Calculated properties

[LC-ωPBE-D3(BJ)/SMD//B3LYP-D4] Si–O bond cleavage in Si(OH)3-OSiH3 (a cluster model of SiO2) by H2F3⁻ in aqueous solution, 3 additional explicit water molecules, 1 M etchant, associative mechanism (remark: this method missed its lab check): G(INT3, adduct) − G(separated reactants) at 25 °C = 44.9 kJ/mol, G_rel of the product complex (25 °C, reference: infinitely separated reactants) = 17.0 kJ/mol
[rev-vdW-DF2] solid Rh(C5Me5)(cod), hypothetical molecular crystal, P21/c, primitive cell containing 4 f.u., structure prototype: the Co analog (remark: this method missed its lab check on differences between like compounds; this functional's sublimation energies depend on the pseudopotentials): static energy of sublimation ΔE_sub, phonons and molecular vibrations excluded = 111.7 kJ/mol, ΔH_sub(298 K) = 106.6 kJ/mol, E(unrelaxed isolated molecule) − E(crystal per molecule) = 114.4 kJ/mol, negative of the intramolecular strain energy in the crystal = -2.7 kJ/mol
[HSE06 (relaxed in HSE06)] O2 interstitial in amorphous Ga2O3, adjacent to a void, where the charge 0 state is a triplet O2 molecule with no metal bound to either O, Fermi energy at the conduction band edge, relative to gaseous O2 (remark: a learned potential made the glass; not checked against measurements, and a related check on crystals missed; without dispersion; one site in one model): charged-state formation energy (q = 0) = 0.55 eV, charged-state formation energy (q = -1) = -0.64 eV, charged-state formation energy (q = -2) = -1.78 eV
[HSE06 on r2SCAN+rVV10 geometries] 4-layer stack of H-MoTe2 in AbA CaC AbA BaB stacking, anion positions in capital letters, lowest atomic plane first (remark: not checked against measurements): contribution of layer 1 from the bottom to the conduction band minimum = 12 %, contribution of layer 2 from the bottom to the conduction band minimum = 39 %, contribution of layer 3 from the bottom to the conduction band minimum = 34 %, contribution of layer 4 from the bottom to the conduction band minimum = 15 %
[PBEsol on r2SCAN geometries] TaN(001)/a-HfO2/TaN(001) stack with 4.8 extra O atoms per nm², mean line of the regular Hf atoms 3 to 5.5 Å from the metal in the amorphous HfO2 in a stack (remark: one small model of the interface; the stack has a lower, rebuilt form; the frozen core made Hf's shifts 21% too large in test molecules): 1σ site-to-site variation in initial-state ΔBE(Hf 4f) = 0.24 eV
[B2GP-PLYP-D3(BJ)//ωB97X-D3(BJ)] gas-phase ion-pair formation e⁻ + Co(CO)2(NO)(CNMe) → Co(CO)(NO)(CNMe)⁻ + CO⁺ + e⁻, CNMe: methyl isocyanide (remark: not checked against measurements; the double hybrid and the other functionals disagree): thermodynamic threshold (T = 0 K) = 15.23 eV
[scalar-relativistic MP2] an isolated pair of neutral Sc and Ru atoms, lowest electronic state found, relative to the separate atoms (remark: not checked against measurements; far from CCSD(T), as second order isn't enough): pair potential V(r) at r = 1.3 Å = 15.31 eV, pair potential V(r) at r = 1.4 Å = 5.222 eV
[DD-r2SCAN] monoclinic hafnium dioxide, interstitial ruthenium, charge-state-specific ground-state geometry (remark: the spin is unsure; the supercell may bias an open shell's anisotropy; not checked against measurements): dE_f/dε_∥ ((001) biaxial strain, tension positive, charge state +2, EF = E_VBM) = -170 meV/%, linear coefficient of E_f(ε) for uniaxial stress in the [100] direction, ε > 0 in tension, charge state +2, εF at the VBM = -32 meV/%
[ωB97M-V//ωB97X-D3(BJ)] gas-phase dissociation SiCl4(NHMe2)⁺ (in loosely held pieces) → SiCl4 + HNMe2⁺ (remark: not checked against measurements): dissociation energy D_0 = 0.35 eV
[HSE06 on r2SCAN geometries] heavily F-doped ZnO (P6₃mc) at a doping level of 8.8×10²⁰ cm⁻³ (2.08% of O replaced), periodic dopants in charge state q = 0, undoped lattice parameters from r2SCAN, w/o SOC (remark: not checked against measurements): dopant scattering strength for electrons 1.05 eV from the band edge at scattering vector 0.60 Å⁻¹, as rms matrix element times cell volume = 40 eV Å³
[r2SCAN+rVV10] silicon-doped ZrO2, antipolar orthorhombic phase (Pbca), dopant concentration 6.25% of cation sites, epitaxially strained to the (111) plane of the polar phase at +2% biaxial strain, in its own lowest-energy orientation, single Zr30Si2O64 SQS: average Bader charge per Si atom = 3.28 e, average Bader charge per Zr atom = 2.69 e, average Bader charge per O atom = -1.36 e
[r2SCAN+rVV10] hydroxylated monoclinic ZrO2(-111) facet bearing 4.5 bridging OH groups per square nanometer, reaction C4H9S* + H2 → BuSH + H* at a full inhibitor layer of butanethiol (bound by BuSH + OH* → C4H9S* + H2O; 3.0 per nm²), 1.33 nm² periodic slab model (remark: the reference surface relaxed to a lower form; the surface rearranged as it relaxed): Bader charge of the reacting S atom at the transition state = -0.15 e
[r2SCAN-D4//ωB97X-D3(BJ)] the gas-phase dissociative ionization e⁻ + WO2Br2 → WO2Br + Br⁺ + 2 e⁻ (remark: not checked against measurements): thermodynamic threshold (T = 0 K) = 15.92 eV
[LAK on r2SCAN geometries] amorphous In-Ga-Zn oxide (In:Ga:Zn = 3:1:2), O atom (bonded to 2 In, 1 Ga and 1 Zn; 3.38 Å from the defect) at interstitial H (charge -1; as H on metal; nearest metals Ga at 1.8 Å, In at 1.8 Å, Zn at 2.9 Å, In at 3.0 Å and In at 3.3 Å) (remark: such values missed their lab check; a learned potential made the glass; usually not the lowest form at this charge): electric quadrupole coupling constant C_Q of the O-17 nucleus = 3.10 MHz
[CCSD(T)//PBE0-D3(BJ)] the gas-phase reaction Ge2H6 + HF → GeH3F + GeH4 (remark: not checked against measurements): heat of reaction at 298 K (ΔH, negative if exothermic) = -16.9 kJ/mol
[ωB97M-V//r2SCAN+rVV10 with a CCSD(T) cluster correction] a-Si3N4 surface bearing 4.3 NH2 groups and 4.3 NH groups per nm², reaction N-H* + EtI → N-C2H5* + HI (EtI = iodoethane), 1.16 nm² periodic slab model (remark: not checked against measurements; its edge-sharing tetrahedra may be unusually reactive; one patch of a glass that a learned potential made; the slab has a lower form): ΔE, separated reactants → separated products = 0.21 eV
[BEEF-vdW on rescaled rev-vdW-DF2 geometries] layer of atomic F on the stepped Mo(321) surface, θ_F = 5.4 atoms/nm² (remark: the same calculation in rev-vdW-DF2 missed its lab check on pure metals): mean adsorption energy per F atom (F taken from gaseous HF minus ½ H2, negative if exothermic) = -1.86 eV
[RPBE//rev-vdW-DF2] reaction AlH2(iPr-amd)* → AlH(iPr-amd)* + H* on Al/Ni-terminated NiAl(110), iPr-amd: N,N'-diisopropylacetamidinate: activation energy from the adsorbed reactant = 0.08 eV, apparent activation energy relative to the gas-phase reactant = -1.03 eV
[transition-state theory on optB88-vdW//r2SCAN+rVV10] pristine Ru(0001), reaction Hf(OtBu)4 → Hf(OtBu)3* + OtBu* (Hf(OtBu)4 = tetrakis(tert-butoxo)hafnium), 10 Pa gas pressure, 1.57 nm² cell (remark: r2SCAN+rVV10 missed its lab check on sticking probabilities; a lower path may exist; crowded by its periodic images; the saddle may be that of another motion): log10 of the first-order rate constant for reaction of the adsorbed species, in s⁻¹, at 250 °C = 9.3
[r2SCAN ΔSCF] amorphous indium gallium zinc oxide with an atomic ratio of In:Ga:Zn = 4:2:3, In atom (neighbours O at 2.11, 2.11, 2.20, 2.21 and 2.53 Å; H at 1.79 Å; nearest metal Ga at 3.32 Å; 1.79 Å from the defect) at an O vacancy holding one H (charge -1; as H on metal; the missing O was bonded to 3 In; nearest metals In at 1.7 Å, In at 2.1 Å, In at 2.3 Å, Ga at 3.0 Å and Zn at 3.1 Å) (remark: not checked against measurements; a learned potential made the glass; it may ionize in a larger cell; metals trap two of the electrons, and in HSE06 such forms are almost never as stable as charge +1; without the cell's charged background, about 0.2 eV higher per unit of positive charge): indium 3d core-level binding energy minus its mean value in the film without defects = -0.03 eV
[HSE06 on r2SCAN geometries] InP (space group F-43m) doped with Si to 1.2×10²¹ cm⁻³ (6.25% substitution of In), neutral dopants in a periodic supercell, lattice constants fixed at the undoped r2SCAN+rVV10 values, without SOC (remark: this method missed its lab check): computed shift in band-gap energy when the undoped host is given as many electrons, balanced by a uniform positive background charge = -0.054 eV
[ωB97M-V//ωB97X-D3(BJ)] cleavage of free BiF5⁺ into BiF4 and F with the charge retained on the F fragment (remark: not checked against measurements): dissociation energy D_0 = 6.39 eV
[rev-vdW-DF2] Ge(100)-(2×1):H,OH (one of each per dimer, OH at the same end of every dimer in a row), band of the bend of GeH bonded to three Ge (2 modes per cell) at the reacting site after the step O-H* + MoO2Cl2 → O-MoO2Cl* + HCl, slab model with a cell area of 1.3 nm² (remark: not checked against measurements; the product may have lower forms): IR band intensity per simulation cell (electric field along the surface normal) = 0.2 km/mol
[harmonic transition-state theory on optB88-vdW//rev-vdW-DF2] SiOC(CF3)(CHC(CF3)(O))* dissociation to Si* + hfac* on the (111) facet of copper, hfac: hexafluoroacetylacetonate (remark: the same calculation in rev-vdW-DF2 missed its lab check on barriers; only an estimate, as no saddle converged): base-10 logarithm of the forward reaction rate constant in s⁻¹ at 200 °C = 9.8, base-10 logarithm of the forward reaction rate constant in s⁻¹ at 300 °C = 10.5, base-10 logarithm of the forward reaction rate constant in s⁻¹ at 400 °C = 11.0, log10 of the reverse rate constant in s⁻¹ at 300 °C, per site at unit coverages = 12.7
[ωB97X-D3(BJ)] gaseous SH(NMe2)⁻, doublet, in loosely held pieces, anion of: (dimethylamido)hydridosulfur: ZPE = 2.327 eV
[RPBE on rescaled rev-vdW-DF2 geometries] atomic H on the Ni-terminated δ-Ni2Si(100) surface, axes b < a < c, 1.9 H atoms/nm², most stable site (remark: the same calculation in rev-vdW-DF2 missed its lab check on pure metals; the clean slab may be magnetic): ΔE_ads for ½ H2(g) + * → H* (negative if exothermic) = -0.16 eV
[ωB97X-D3(BJ)] gaseous BH(NH3)⁺, doublet, cation of: amminehydridoboron: Hirshfeld charge of the boron atom = 0.35 e, Hirshfeld charge of the lone H atom attached to the central B atom = 0.01 e, Hirshfeld charge of the ammine ligand = 0.64 e, Hirshfeld spin on B = 0.83, Hirshfeld spin population on the terminal H atom bonded to the central B = 0.06, Hirshfeld spin population of the ammine ligand = 0.11
[HSE06] H_i in a supercell of a-HfO2 between TiN(001) electrode slabs with an added 5.2 O per nm², 9.9 Å from the electrode surface plane at interface 1, inside amorphous HfO2, 8.6×10¹³ cm⁻² (remark: one site in one model): charge state of the defect when the electrode sets the Fermi level = 1 e, defect-to-electrode electron transfer (Bader charge analysis) = 0.41, closest-neighbor bond length of the H atom, to O = 0.970 angstrom, charge state of the H atom by Bader charge partitioning = 0.64 e
[LAK on r2SCAN geometries] amorphous indium gallium zinc oxide with an atomic ratio of In:Ga:Zn = 1:2:1, In atom (bonded to 5 O; 3.27 Å from the defect) at an O vacancy holding two H (charge +2; as one H on metal and a hydroxyl; the missing O was bonded to 1 In, 2 Ga and 1 Zn; nearest metals Zn at 1.8 Å, In at 2.0 Å, Ga at 2.4 Å, Ga at 2.8 Å and Ga at 3.2 Å) (remark: such values missed their lab check, which had only other elements; a learned potential made the glass; includes a lasting rearrangement of the glass): ¹¹⁵In quadrupolar coupling constant C_Q = 162 MHz
[ωB97M-V//ωB97X-D3(BJ)] the gas-phase dissociative ionization e⁻ + GaH(OH) → GaH⁺ + OH + 2 e⁻ (remark: not checked against measurements): thermodynamic threshold (T = 0 K) = 11.30 eV
[PBEsol (partly with r2SCAN force constants) + T-matrix and Boltzmann transport] indium monoarsenide, erbium-on-indium substitution, charge q = 0, n_def = 1×10²⁰ cm⁻³ (remark: the same calculation in r2SCAN missed its lab check; the host's gap nearly or wholly closes in this functional): average defect scattering rate of 0.5 THz phonons from mass contrast alone = 0.018 ns⁻¹, average defect scattering rate of 1 THz phonons from mass contrast alone = 0.93 ns⁻¹, average defect scattering rate of 1.5 THz phonons from mass contrast alone = 9.4 ns⁻¹, average defect scattering rate of 2 THz phonons from mass contrast alone = 5.6 ns⁻¹
[CCSD(T)//ωB97X-D3(BJ)] dissociative attachment process e + NFBr → Br⁻ + NF in the gas phase (remark: not checked against measurements): thermodynamic threshold (T = 0 K) = -1.85 eV